Formula; Symmetry; Theory; Result
AuGaTe2; Ibam; r2SCAN+rVV10; N(EF) 0.006 per eV per atom
AgRhSnS3; Cmcm; DFT (r2SCAN); enthalpy of formation -0.42 eV atom⁻¹